Computed values

- NiCoYB₂ (space group I-4m2, no. 119): PBEsol basal-plane resistivity scaling figure of merit (ρ_0λ) 12.92 10⁻¹⁶ Ω m², ρ_0λ along c 8.031 10⁻¹⁶ Ω m², Hill-averaged Poisson ratio 0.199, longitudinal sound speed in the polycrystalline material 6.745 km/s, shear sound speed (polycrystalline) 4.137 km/s, elastic Debye temperature θ_D 604.6 K
- AgCu (space group P63/mmc): BEEF-vdW volume 18 Å³ per atom
- SnInZn (space group P4/nmm, no. 129): r²SCAN (remark: without LO-TO splitting) highest phonon wavenumber at q = 0 (without LO–TO splitting) 162 1/cm
- MgTi2CSn (space group P4/mmm): SevenNet-0 (machine-learned potential) highest Γ-point phonon frequency of the simulation cell 535.9 1/cm
- B2SbAs (space group P-4m2): PET-MAD-S 1.6 (machine-learned potential) volume 16 Å³ per atom
- ReTaS₃Te (space group P3m1, no. 156): HSE06+D3(BJ) C33 117.7 GPa, C44 28.37 GPa, Hill-averaged Poisson ratio 0.229
- AlCuNi (space group Imm2, no. 44): r2SCAN+rVV10 E_form -0.3 eV per atom
- LaLu3Se4F4 (space group Imm2): PBEsol volume 22 Å³ per atom